First-principles data

Sn₂Cd₂As₃P [C2], (100) surface plane, terminated by a half layer of As, with CdSn beneath, from the bulk band edges
functional: HSE06 hybrid DFT
E_vac − E_CBM: 4.73 eV

Mo₂Ba₅O₁₀ [Cc], (010) surface plane, terminated by a half layer of Ba₄O₂, with O beneath, from the bulk band edges
functional: HSE06 hybrid DFT
E_vac − E_CBM: 1.03 eV